compound	symmetry	system	functional	energy of substitution [eV]
intermetallic ZrIn6	#225	point defect Mg_{In}, 1/24 substitution	DFT (PBEsol)	-0.37